DFT results

r2SCAN predicts that MnCuZnGa [F-43m, no. 216] has a μ0M of 0.79 T and a degree of spin polarisation at the Fermi energy of -43 %. r2SCAN gives CaSc2S3 [P-3m1, no. 164] a shear elastic modulus of 53.3 GPa, a Young's modulus E of 133 GPa, a Poisson's ratio (μ) of 0.25, a crystallographic density Dx of 3.26 g/cm3, a bulk modulus under hydrostatic loading of 88.3 GPa and a universal elastic anisotropy index of 1.0. r2SCAN predicts that MoAl2 [Cmcm, no. 63] has an ε1 at 633 nm of 16 and an imaginary dielectric function ε2(633 nm) of 14. r2SCAN predicts that Mg4PtAu [R-3m, no. 166] has a hyperbolic spectral bandwidth Δ(ħω) of 0.00 eV and a mean ε2 over 800–2500 nm (interband only, no Drude term) of 28. HSE06 predicts that Na3MoO4Cl [P4/nmm] has a theoretical direct gap Eg^dir of 5.91 eV and a theoretical band gap including spin-orbit coupling of 5.87 eV. r2SCAN gives HfZrTiNi2Pd2As4 [Pm, no. 6] a minimum Ni–As interatomic distance of 2.36 Å, a minimum Ti–As interatomic distance of 2.49 Å, a minimum Pd–As interatomic distance of 2.50 Å, a minimum Hf–Ni interatomic distance of 2.70 Å and a minimum Zr–As interatomic distance of 2.70 Å. r2SCAN gives Pd8BiP2 [C2/m, no. 12] a stiffness matrix element C46 of -6.1 GPa. r2SCAN+rVV10 gives CsYbInTe3 [Cmcm, no. 63] an intraband plasma frequency of 1.09 eV, a root-mean-square Fermi velocity of 1.62 ×10⁵ m/s, a λ × ρ0 of 127 ×10⁻¹⁶ Ω m², a plasma frequency along the direction where it is lowest of 0.15 eV, a plasma frequency along the direction where it is highest of 1.65 eV and a ρ0λ along the best axis of 55.9 ×10⁻¹⁶ Ω m². r2SCAN+rVV10 shifted to the HSE06 gap gives KIn2GaBr4 [P2/m, no. 10] a theoretical absorption onset energy minus bandgap of 0.10 eV, a photon energy hν at the 10 per micron onset of direct absorption of 3.18 eV, an optical absorption coefficient for vertical transitions at a wavelength of 589 nm of 0.00 per μm and an ideal PCE at 0.5 μm absorber thickness (direct transitions only) of 17.0 %. r2SCAN+rVV10 gives C8H10O8P2U [P2_1/c, no. 14] a carbon 2p occupation number per atom of 3.0, an occupied C 2p band centre relative to the VBM of -4.33 eV, a phosphorus 3p occupation number per atom of 1.3, an occupied P 3p band centre relative to the VBM of -5.96 eV, an oxygen 2p occupation number per atom of 4.7 and an occupied O 2p band centre relative to the VBM of -3.57 eV. r2SCAN+rVV10 gives Ba4O3 [R-3m] an electronic DOS at the Fermi energy of 0.40 per eV per atom. HSE06 predicts that BaCuInP2 [C2/m, no. 12] has a theoretical band-gap energy of 0.83 eV.